| Crystal | Space group | Theory | Result |
|---|---|---|---|
| WVC | P3m1, No. 156 | DFT (r2SCAN) | field gradient Vzz (C) -0.01 ×10²¹ V/m² |
| In3RuLa8 | P63mc, No. 186 | DFT (r2SCAN) | field gradient Vzz (Ru) 4.21 ×10²¹ V/m²; field gradient's asymmetry (Ru) 0.00; quadrupole coupling size (Ru) 46.8 MHz; highest NQR line (Ru) 14.0 MHz; field gradient Vzz (In) -3.14 ×10²¹ V/m²; field gradient's asymmetry (In) 0.54 |
| PuS2Cl2 | C2/m | r²SCAN+rVV10 | field gradient Vzz (Cl) -4.05 ×10²¹ V/m²; field gradient's asymmetry (Cl) 0.97; quadrupole coupling size (Cl) 8.00 MHz; highest NQR line (Cl) 4.58 MHz |
| Ba2LaCu6 | P6/mmm | DFT (r2SCAN) | field gradient Vzz (Ba) -1.06 ×10²¹ V/m²; field gradient's asymmetry (Ba) 0.00; quadrupole coupling size (Ba) 6.04 MHz; highest NQR line (Ba) 3.02 MHz; field gradient Vzz (La) -8.17 ×10²¹ V/m²; field gradient's asymmetry (La) 0.00 |
| ScTl2SbTe4 | P2/m, No. 10 | r²SCAN+rVV10 | field gradient Vzz (Sc) -0.37 ×10²¹ V/m²; field gradient's asymmetry (Sc) 0.28; quadrupole coupling size (Sc) 1.94 MHz; highest NQR line (Sc) 0.413 MHz; field gradient Vzz (Sb) 2.79 ×10²¹ V/m²; field gradient's asymmetry (Sb) 0.69 |
| Al5ZrSc2 | I4/mmm, No. 139 | DFT (r2SCAN) | field gradient Vzz (Sc) -0.68 ×10²¹ V/m²; field gradient's asymmetry (Sc) 0.00; quadrupole coupling size (Sc) 3.63 MHz; highest NQR line (Sc) 0.777 MHz; field gradient Vzz (Zr) -3.16 ×10²¹ V/m²; field gradient's asymmetry (Zr) 0.00 |
| C5H4N2O7U | P21/c, No. 14 | r²SCAN+rVV10 | field gradient Vzz (U) 89.9 ×10²¹ V/m²; field gradient's asymmetry (U) 0.34 |
| K5AuO2Br2 | Pbam | r²SCAN+rVV10 | field gradient Vzz (O) 11.0 ×10²¹ V/m²; field gradient's asymmetry (O) 0.02; quadrupole coupling size (O) 6.83 MHz; highest NQR line (O) 2.05 MHz; field gradient Vzz (Br) 1.59 ×10²¹ V/m²; field gradient's asymmetry (Br) 0.39 |
| IrZnAgF6 | P-31c, No. 163 | DFT (r2SCAN) | field gradient Vzz (Ag) -2.11 ×10²¹ V/m²; field gradient's asymmetry (Ag) 0.00; field gradient Vzz (Zn) 2.83 ×10²¹ V/m²; field gradient's asymmetry (Zn) 0.00; quadrupole coupling size (Zn) 8.34 MHz; highest NQR line (Zn) 2.50 MHz |
| MnSr2O3Br | P4/nmm, No. 129 | r²SCAN+U+rVV10 | field gradient Vzz (Mn) -3.87 ×10²¹ V/m²; field gradient's asymmetry (Mn) 0.00; quadrupole coupling size (Mn) 30.9 MHz; highest NQR line (Mn) 9.27 MHz; field gradient Vzz (Br) 2.04 ×10²¹ V/m²; field gradient's asymmetry (Br) 0.00 |
| CdK2P2O7 | C2/c, No. 15 | DFT (r2SCAN) | field gradient Vzz (P) 6.57 ×10²¹ V/m²; field gradient's asymmetry (P) 0.15 |
| SrCsAsCl6 | P312, No. 149 | r²SCAN+rVV10 | field gradient Vzz (Cs) -3.84 ×10²¹ V/m²; field gradient's asymmetry (Cs) 0.00; quadrupole coupling size (Cs) 0.319 MHz; highest NQR line (Cs) 0.068 MHz; field gradient Vzz (Sr) 3.48 ×10²¹ V/m²; field gradient's asymmetry (Sr) 0.00 |